DFT results

compound & space group & method & result \\
\hline
platinum hafnium oxide (PtHfO$_{4}$) & Pmn2$_{1}$ & r2SCAN meta-GGA & mean atomic volume 12 Å³/atom \\
zinc antimonide (ZnSb$_{2}$) & I4$_{1}$/amd & r2SCAN meta-GGA & E$_{form}$ -0.1 eV/atom \\
lead disulfide & P$\bar{3}$m1 & r2SCAN meta-GGA & density ρ 5.85 g cm⁻³; E$_{coh}$ per atom 2.98 eV/atom \\
calcium gallium nitride (CaGa$_{2}$N$_{2}$) & P$\bar{6}$m2 & HSE06 hybrid DFT & theoretical energy band gap 2.2 eV \\
AgCuZnAlS$_{4}$ & I$\bar{4}$ & r2SCAN+rVV10 & elastic shear modulus 20 GPa; E 56 GPa \\
Pa-Rh-Sn compound PaRhSn & F$\bar{4}$3m & r2SCAN meta-GGA & density ρ 10.64 g cm⁻³; E$_{coh}$ per atom 5.76 eV/atom \\
SrFeP$_{2}$O$_{7}$ & P2$_{1}$/c & r2SCAN+U, with HSE06's ε∞ & top of the phonon spectrum at Γ with the LO–TO correction applied 1205 cm⁻¹; inverse effective dielectric constant (1/ε$_{∞}$ − 1/ε_0) 0.234 \\
niobium gallium arsenide (Nb$_{6}$GaAs) & Pm$\bar{3}$ & isotropic Eliashberg theory in r2SCAN & r2SCAN-based critical temperature within the isotropic Migdal–Eliashberg formalism 23.5 K \\